1. SrCa2Cu9 in C2/m, (100) surface, 4.2 Å film: r²SCAN (remark: doubtful: the k-mesh, or the interpolation on it, may be too coarse) N(E) within ~0.2 eV of E_F 0.331 states/eV per atom
2. intermetallic NbVRu₂ in P4/mmm, (110) surface, 8.2 Å film: HISS N(E) within ~0.2 eV of E_F 0.611 states/eV per atom
3. intermetallic CoCu in R-3m, (11-20) surface, 6.2 Å film: r²SCAN+rVV10 N(E) within ~0.2 eV of E_F 0.575 states/eV per atom, spin polarisation of the electronic states near the Fermi level -49.28 %, maximum atom-resolved spin moment 2.099 μ_B
4. intermetallic Ag₃Al in R-3m, (11-20) surface, 4.3 Å film: PBEsol N(E) within ~0.2 eV of E_F 0.453 states/eV per atom
5. V2Sn in I4/mmm, (110) surface, 6.9 Å film: r²SCAN N(E) within ~0.2 eV of E_F 1.336 states/eV per atom
6. TiNb4Ge3 in I4/mcm, (100) surface, 10.1 Å film: r²SCAN N(E) within ~0.2 eV of E_F 0.816 states/eV per atom
7. La₂SbO₂ in I4/mmm, (101) surface, 7.7 Å film: r²SCAN (remark: doubtful: the cells may differ in a second way, such as a distortion that only some of them made, so their differences needn't come from the stated change) N(E) within ~0.2 eV of E_F 0.244 states/eV per atom
8. Zr4RuAlC2 in P-6m2, (11-20) surface, 6.5 Å film: PBEsol (remark: doubtful) N(E) within ~0.2 eV of E_F 0.642 states/eV per atom
9. intermetallic V₇Cr in I4/mmm, (100) surface, 8.3 Å film: vdW-DF-C09 N(E) within ~0.2 eV of E_F 1.466 states/eV per atom
10. intermetallic Pd₃Ni in I4/mmm, (100) surface, 7.6 Å film: LDA N(E) within ~0.2 eV of E_F 1.828 states/eV per atom, spin polarisation of the electronic states near the Fermi level -41.51 %, maximum atom-resolved spin moment 0.870 μ_B
11. intermetallic Zr₂Sn in Pnma, (001) surface, 9.1 Å film: LDA N(E) within ~0.2 eV of E_F 1.153 states/eV per atom
12. intermetallic Au₅Ag₂ in C2/c, (001) surface, 14.9 Å film: r²SCAN N(E) within ~0.2 eV of E_F 0.249 states/eV per atom
13. intermetallic Mg₃PtAu₂ in P4/mmm: HSE12s N(E) within ~0.2 eV of E_F 0.252 states/eV per atom
14. intermetallic VNiGa in I4mm, (110) surface, 3.8 Å film: LDA N(E) within ~0.2 eV of E_F 1.228 states/eV per atom
15. intermetallic CaSn₂, (10-10)-cut slab, about 12 Å thick, with Ge for the outermost Sn: PBEsol+D3(BJ) N(E) within ~0.2 eV of E_F 0.570 states/eV per atom
16. intermetallic Li₂CuSn₂ in I4₁/amd, (001) surface, 9.6 Å film: HSE06 N(E) within ~0.2 eV of E_F 0.447 states/eV per atom
17. CoIn2 in Fddd, (100) surface, 7.7 Å film: HISS N(E) within ~0.2 eV of E_F 0.271 states/eV per atom, maximum atom-resolved spin moment 1.892 μ_B
18. diindium selenide in Cmcm: LDA N(E) within ~0.2 eV of E_F 0.277 states/eV per atom
19. intermetallic Ti₅Ru₃ in P4/mmm, (110) surface, 6.5 Å film: r²SCAN N(E) within ~0.2 eV of E_F 0.771 states/eV per atom
20. intermetallic Ni₂CuAl₄ in R-3m, (11-20) surface, 10.1 Å film: HSE06 N(E) within ~0.2 eV of E_F 0.283 states/eV per atom
21. intermetallic Ti₂TaMn₃ in P4/mmm, (110) surface, 4.2 Å film: WC (remark: doubtful: the cells may be in different spin or electronic states, so their differences needn't come from the stated change) N(E) within ~0.2 eV of E_F 1.307 states/eV per atom
22. intermetallic RhIn₂ in Fm-3m, (110) surface, 11.1 Å film: LDA N(E) within ~0.2 eV of E_F 0.507 states/eV per atom
23. CaNiSi₂ (calcium nickel silicide) in P6₃/mmc, (11-20) surface, 7.7 Å film: PBEsol N(E) within ~0.2 eV of E_F 0.421 states/eV per atom
24. intermetallic W₂RuIr₄Cu in P3m1, (11-20) surface, 4.1 Å film: BLYP N(E) within ~0.2 eV of E_F 1.381 states/eV per atom
25. intermetallic MnFePtNi₃ in P4mm, (110) surface, 3.7 Å film: PBEsol N(E) within ~0.2 eV of E_F 1.019 states/eV per atom, spin polarisation of the electronic states near the Fermi level -48.30 %, maximum atom-resolved spin moment 3.776 μ_B
26. Hf2CuZn6 in P-3m1, (10-10) surface, 9.2 Å film: r²SCAN N(E) within ~0.2 eV of E_F 0.564 states/eV per atom
27. V6Mo in R-3: r²SCAN+SOC N(E) within ~0.2 eV of E_F 1.385 states/eV per atom
28. intermetallic PdPb₂ in I4/mcm: SG4 N(E) within ~0.2 eV of E_F 0.506 states/eV per atom
29. La₃Bi₂Te (lanthanum bismuth telluride) in P-3m1, (11-20) surface, 9.2 Å film: r²SCAN+rVV10 N(E) within ~0.2 eV of E_F 0.472 states/eV per atom
30. MnFe₂Ge (manganese iron germanide), (110)-cut slab, about 8 Å thick, with Co for the outermost Fe: HSE06 N(E) within ~0.2 eV of E_F 0.238 states/eV per atom, spin polarisation of the electronic states near the Fermi level 5.79 %, maximum atom-resolved spin moment 4.045 μ_B
31. intermetallic Sc₂ZnAl₃ in P6₃/mmc, (10-10) surface, 9.2 Å film: SG4 N(E) within ~0.2 eV of E_F 0.869 states/eV per atom
32. intermetallic CaAuBi₂ in I4/mmm: r²SCAN N(E) within ~0.2 eV of E_F 0.467 states/eV per atom, modulus of rigidity (Hill average) 11.84 GPa, modulus of elasticity (Hill average) 32.89 GPa, single-crystal elastic constant C11 75.90 GPa, single-crystal elastic constant C12 39.71 GPa, single-crystal elastic constant C13 40.34 GPa